DFT results

Formula & Symmetry & System & Theory & Atomic volume [Å3/atom] \\
\hline
KMnVF6 & P312 & -2% biaxial strain in the (0001) plane & DFT (r2SCAN) & 16 \\